Formula & Symmetry & Functional & Result \\
\hline
NaZr2VF11 & C2/m & r²SCAN+U shifted to the HSE06 gap & refractive index along the c axis at 589 nm 1.50; index of refraction for b-polarized light (589 nm) 1.54; index of refraction for 589 nm light polarized perpendicular to the bc-plane 1.60 \\
MgBiS2Br & C2/m & r²SCAN shifted to the HSE06 gap with spin–orbit coupling & principal refractive index at 589 nm (axis inclined 37° to c) 2.67; index of refraction at 39° to the a-axis for a wavelength of 589 nm 3.03; index of refraction for b-polarized light (589 nm) 3.12 \\
Ba6P3Cl2 & C2/m & r²SCAN+rVV10 shifted to the HSE06 gap & index of refraction for b-polarized light (589 nm) 2.69; index of refraction at 9° to the a-axis for a wavelength of 589 nm 2.88; refractive index approximately perpendicular to (001) at a wavelength of 589 nm 2.87 \\
MnFe5P6O24 & P1 & r²SCAN+U shifted to the HSE06 gap & principal refractive index at 589 nm (55° from b) 1.94; principal refractive index at 589 nm (axis inclined 53° to c) 1.95; index of refraction at 22° to the a-axis for a wavelength of 589 nm 2.02 \\
Rb2CaP2O6 & R-3m & r²SCAN shifted to the HSE06 gap & refractive index perpendicular to the c axis at 589 nm 1.67; refractive index along the c axis at 589 nm 1.66 \\
NbLiO2F2 & P21/c & r²SCAN shifted to the HSE06 gap & index of refraction at 11° to the a-axis for a wavelength of 589 nm 1.84; index of refraction for b-polarized light (589 nm) 1.91; principal refractive index at 589 nm (axis inclined 23° to c) 2.05 \\
CdSrAsH & P63mc & r²SCAN shifted to the HSE06 gap & refractive index perpendicular to the c axis at 589 nm 3.36; refractive index along the c axis at 589 nm 2.84 \\
V3PdO9 & C2/c & r²SCAN shifted to the HSE06 gap & refractive index (589 nm, nearly ⊥ bc plane) 2.61; index of refraction for b-polarized light (589 nm) 2.80; principal refractive index at 589 nm (axis inclined 9° to c) 3.27 \\